Computed values

1. Ir1 Sb1 Te1 (Pca2_1): r2SCAN meta-GGA volume 22.4 Å³/atom
2. Cs2LuBr5 (Pnma): HSEsol volume 37.4 Å³/atom